Computed values

Task: estimate the DFT-r2SCAN result for Y4Pd3Ge in #25.
Answer: CIELAB lightness L* 75, color coordinate a* 0.00, b* 6 and C*_ab 6

Q: What does DFT-r2SCAN give for PdAuIn2 in #164?
A: The elastic constant C11 is 98.7 GPa, the elastic constant C12 is 96.1 GPa, the elastic constant C13 is 71.4 GPa, the elastic constant C33 is 193 GPa, the elastic constant C44 is 31.8 GPa and the elastic constant C14 is 2.1 GPa.

Task: estimate the DFT-r2SCAN result for V5W5Si6 in #38.
Answer: average volume of vanadium atoms by Bader partitioning 9.6 Å^3, average volume of tungsten atoms by Bader partitioning 16.0 Å^3 and average volume of silicon atoms by Bader partitioning 14.5 Å^3

Task: estimate the r2SCAN+U+rVV10 result for Cs2CrBr2Cl4 in Fmmm.
Answer: resistivity–mean free path product along the worst axis 171 ×10⁻¹⁶ Ω m² and degree of transport spin polarisation 95 %

Task: estimate the r2SCAN+rVV10 result for Cs4EuSn3Se9 in #146.
Answer: occupied Sn 5s band center relative to the valence band maximum -9.35 eV, electron occupation of the 5p subshell per tin atom 2.1, electron occupation of the 4p subshell per selenium atom 4.7 and occupied Se 4p band center relative to the valence band maximum -3.29 eV

Q: What does r2SCAN+rVV10 give for KTl2TbCl6 in #14?
A: The formation energy from the elements is -2.1 eV atom⁻¹.

Task: estimate the DFT-r2SCAN result for TiCo2Ga5 in #139.
Answer: resistivity–mean free path product along the worst axis 29.5 ×10⁻¹⁶ Ω m² and degree of transport spin polarisation -8 %

Q: What does DFT-r2SCAN give for Sc5AgAu4 in #123?
A: The ε_2 at 0.5 eV excluding the intraband (Drude) term is 68, the ε_2 at 0.75 eV excluding the intraband (Drude) term is 24, the ε_2 at 1 eV excluding the intraband (Drude) term is 9.0, the ε_2 at 1.25 eV excluding the intraband (Drude) term is 5.5, the ε_2 at 1.5 eV excluding the intraband (Drude) term is 5.9 and the ε_2 at 2 eV excluding the intraband (Drude) term is 5.0.

Q: What does r2SCAN shifted to the HSE06 gap give for Sc2InPuO8 in #65?
A: The static index of refraction (electronic only) is 2.29, the ε_∞ is 5.23, the n at 589 nm is 2.45, the birefringence in the long-wavelength limit is 0.146, the birefringence at a wavelength of 589 nm is 0.185 and the direct optical absorption onset E_onset at 1 μm⁻¹ is 2.71 eV.

Task: estimate the r2SCAN+rVV10 result for C34H28CaN2O8P2 in #5.
Answer: B/G 2.48, longitudinal wave velocity 3.93 km s⁻¹, transverse speed of sound 2.01 km s⁻¹, Debye-averaged speed of sound 2.25 km s⁻¹, Debye temperature 311 K and minimum lattice thermal conductivity κ_min 0.95 W/m-K

Q: What does DFT-r2SCAN give for ZrRh6Zn5 in Cmmm?
A: The orbital-resolved DOS at E_F for Zr 4d (eV⁻¹ per Zr atom) is 0.20, the orbital-resolved DOS at E_F for Rh 4d (eV⁻¹ per Rh atom) is 0.50 and the orbital-resolved DOS at E_F for Zn 3d (eV⁻¹ per Zn atom) is 0.013.

Q: What does DFT-r2SCAN give for ZrTaB4 in #191?
A: The average volume of zirconium atoms by Bader partitioning is 11.8 Å^3, the average volume of tantalum atoms by Bader partitioning is 11.4 Å^3 and the average volume of boron atoms by Bader partitioning is 8.7 Å^3.

Q: What does DFT-r2SCAN give for Li4Sc3AlSe8 in #166?
A: The calculated E_g is 1.2 eV.

Q: What does r2SCAN+U give for Na2Cu(OH)4 in #33?
A: The mean Cu spin magnetic moment including the spin polarization it induces is 1 Bohr magnetons.

Task: estimate the r2SCAN+U result for NiFeV4O12 in #5.
Answer: volume magnetization μ_0M 0.29 T

Task: estimate the DFT-r2SCAN result for Ni7PdPt4 in #2.
Answer: DOS(E_F) (with SOC) 1.12 per eV per atom